DFT results

1. GaP (No. 216), in shear on (111) along [-1-12], other stresses relaxed: DFT-r2SCAN minimum Ga–P distance at maximum stress among atoms that are neighbors in the unstrained crystal 2.29 Å, d_max(Ga–P) at peak stress over pairs that are neighbors at zero strain 2.53 Å